Simulation summary

Q: What does hybrid DFT (HSE06) give for C interstitial near the nitrided SiO2/4H-SiC interface on the polar faces (1.8 Å into the amorphous SiO2 from interface 1, the Si face, (0001), of 4H-SiC against nitrided SiO2, bonded to 1 C + 1 H at charge +2, bonded to 1 C + 2 Si at charge -2) (remark: one site in one model; one charge is only metastable; not converged with the cell's size; this method missed its lab check)?
A: The defect level (-1/-2) above EV of 4H-SiC is 3.34 eV, the ε(-1/-2) relative to the conduction band minimum of 4H-SiC, measured downward is -0.20 eV, the trap energy ET − EV for the -1/-2 transition, with respect to the a-SiO2 valence band is 5.88 eV and the EC − Et (-1/-2, a-SiO2) is 1.59 eV.